Computed values

We ran DFT-PBEsol on half-Heusler SnNiTh (remark: without LO-TO splitting) and found that its ω_max(Γ) is 155 cm^-1. When Cd2CuMn (P4/mmm) (under biaxial strain of +2.4% in the (001) plane) is calculated with DFT-PBEsol, the net spin moment is 0.88 Bohr magnetons per atom.